DFT results

| Formula | System | Method | Remark | Result |
|---|---|---|---|---|
| indium zinc oxide (amorphous, 1 In per 1 Zn) | O atom (bonded to 1 In and 3 Zn at 1.95 to 2.48 Å), defect-free, quenched sample 4 | LAK on r²SCAN geometries | such values missed their lab check; a learned potential made the glass; the sign means little, as η is near 1 | ¹⁷O quadrupole coupling C_Q (eQV_zz/h) -3.86 MHz |
| wz-GaN:Mg,Hf with 16.7% Mg and 16.7% Hf as percentages of all cation sites | stress-free, one quasi-random Ga32Mg8Hf8N48 cell | r2SCAN | not checked against measurements | lattice constant a 3.285 Å; lattice constant c 5.224 Å |